Computed values

Formula & Symmetry & Case & Functional & Remark & Result \\
\hline
PdRu$_{8}$ & I4/mmm & - & DFT (PBEsol) & - & lowest optical phonon at the zone centre (negative if imaginary) 136.7 cm⁻¹ \\
Ca$_{2}$ScO$_{3}$F & P4/nmm & - & DFT (PBEsol) & - & lowest optical phonon at the zone centre (negative if imaginary) -120.0 cm⁻¹ \\
CrPt$_{2}$ & Immm & - & DFT (PBEsol) & not the ground state; doubtful & lowest optical phonon at the zone centre (negative if imaginary) 111.0 cm⁻¹ \\
ScCu$_{4}$As$_{2}$ & P4$_{2}$/mnm & - & PET-OMat-S (machine-learned potential) & - & lowest optical phonon at the zone centre (negative if imaginary) 72.65 cm⁻¹ \\
Cs$_{4}$WO$_{5}$ & I4 & - & DFT (PBEsol) & - & lowest optical phonon at the zone centre (negative if imaginary) -67.43 cm⁻¹; mean electronic relative permittivity 3.458; long-wavelength refractive index (mean over directions) 1.859; birefringence (extraordinary less ordinary index) -0.118 \\
Li$_{4}$PtO$_{4}$ & I4/m & - & HISS & doubtful: it relaxed to a cell whose proportions differ from the given one's by over 8% & lowest optical phonon at the zone centre (negative if imaginary) 158.8 cm⁻¹ \\
Ir$_{3}$Co$_{4}$ & R3m & - & DFT (PBEsol) & - & lowest optical phonon at the zone centre (negative if imaginary) 55.87 cm⁻¹ \\
Pd$_{7}$Cu & I4/mmm & - & GFN1-xTB (tight binding) & - & lowest optical phonon at the zone centre (negative if imaginary) 76.07 cm⁻¹ \\
Ni$_{2}$In$_{3}$Bi & Fmm2 & - & DFT (r2SCAN) & - & lowest optical phonon at the zone centre (negative if imaginary) 79.23 cm⁻¹ \\
KBaMo$_{6}$S$_{6}$ & P-6 & - & PET-OMAD-S (machine-learned potential) & - & lowest optical phonon at the zone centre (negative if imaginary) 38.67 cm⁻¹ \\
LaSc2ZnN & P4/mmm & - & HISS & - & lowest optical phonon at the zone centre (negative if imaginary) 19.96 cm⁻¹ \\
Al$_{2}$PAs & R3m & - & GFN1-xTB (tight binding) & - & lowest optical phonon at the zone centre (negative if imaginary) 66.69 cm⁻¹ \\
SrNiCu$_{4}$ & P-6m2 & - & PET-OMat-S (machine-learned potential) & - & lowest optical phonon at the zone centre (negative if imaginary) 88.87 cm⁻¹ \\
NbCo$_{3}$Ni$_{2}$ & P4/mmm & - & MACE-MPA-0 (machine-learned potential) & - & lowest optical phonon at the zone centre (negative if imaginary) 100.7 cm⁻¹ \\
MgGeTeO6 & P312 & - & DFT (PBEsol) & - & lowest optical phonon at the zone centre (negative if imaginary) 149.0 cm⁻¹; mean electronic relative permittivity 3.742; long-wavelength refractive index (mean over directions) 1.935; birefringence (extraordinary less ordinary index) -0.206 \\
SrNiO$_{3}$ & P6$_{3}$mc & - & DFT (PBEsol) & - & lowest optical phonon at the zone centre (negative if imaginary) 83.65 cm⁻¹; mean electronic relative permittivity 6.677; long-wavelength refractive index (mean over directions) 2.584 \\
Ca$_{2}$PdH$_{4}$ & I4/mmm & - & DFT (PBEsol) & - & lowest optical phonon at the zone centre (negative if imaginary) 126.7 cm⁻¹ \\
Y$_{2}$SnN & P6$_{3}$/mmc & - & PET-MAD-S 1.6 (machine-learned potential) & - & lowest optical phonon at the zone centre (negative if imaginary) 53.13 cm⁻¹ \\
MoCo$_{4}$Al$_{5}$ & P4/mmm & - & PET-OMat-S (machine-learned potential) & - & lowest optical phonon at the zone centre (negative if imaginary) 95.27 cm⁻¹ \\
KYNiCl6 & P312 & - & PET-OMat-S (machine-learned potential) & - & lowest optical phonon at the zone centre (negative if imaginary) 49.66 cm⁻¹ \\
LuInSn$_{2}$ & P4/nmm & - & PET-OMAD-S (machine-learned potential) & - & lowest optical phonon at the zone centre (negative if imaginary) 36.74 cm⁻¹ \\
WZn$_{6}$ & Fm-3m & - & DFT (PBEsol) & - & lowest optical phonon at the zone centre (negative if imaginary) 79.63 cm⁻¹ \\
Ga$_{2}$BN$_{3}$ & Imm2 & under an applied pressure of 5 GPa & MACE-MPA-0 (machine-learned potential) & - & lowest optical phonon at the zone centre (negative if imaginary) 156.4 cm⁻¹ \\
MgHgPb$_{2}$As$_{4}$ & I-4 & - & DFT (PBEsol) & - & lowest optical phonon at the zone centre (negative if imaginary) 28.87 cm⁻¹ \\